compound; space group; functional; closest Pt–Cu contact distance [Å]; closest Pt–Ga contact distance [Å]
GaCuPt₂; P4/mmm, tetragonal; r2SCAN; 2.66; 2.66